Computed values

Within DFT (r2SCAN), GaCrSe₃ in Pnma is found to have a compression modulus of 36 GPa. LaMo₂O₆ in P2₁ was studied in r2SCAN+U, where its ρ equals 5.64 g/cm³ and its decomposition energy (negative if stable) equals 71 meV per atom. Within HSEsol, MoOF₃ (molybdenum oxytrifluoride) in P2₁/c is found to have a calculated band gap E_g of 3.10 eV. Within r2SCAN0, K2NiF4-type Ca2SiO4 in I4/mmm is found to have an ε_inf of 3.23, a min. optical phonon freq. (Γ point) of 210 cm^-1 and a frequency of the highest optical mode at the Γ point (LO–TO splitting included) of 868 cm^-1. Within DFT (r2SCAN), CuMgInTe₃ in C222₁ is found to have a modulus of rigidity (G) of 18 GPa and an elastic modulus (E) of 48 GPa. Within DFT (r2SCAN), the (110) YRh₄Ge₂ surface in Pnma is found to have an E_surf of 1.75 J/m2. SrV₂O₅ in Pmmn was studied in Boltzmann equation in r2SCAN+U (remark: without scattering by spins), where its lattice thermal conductivity anisotropy κ_max/κ_min at room temperature (r2SCAN+U, BTE) equals 2.20, its lattice thermal conductivity along the least conductive direction at room temperature (BTE, r2SCAN+U) equals 4.58 W/m-K, its orientation-averaged phonon thermal conductivity at room temperature from r²SCAN+U Boltzmann transport calculations equals 7.25 W/m-K and its mean phonon thermal conductivity κ_ph at room temperature and 50 nm grain size calculated using r2SCAN with a Hubbard U correction equals 4.3 W/m-K. Within DFT (r2SCAN), Cd₃O₂S in Cc is found to have a modulus of rigidity (G) of 16 GPa and an elastic modulus (E) of 45 GPa.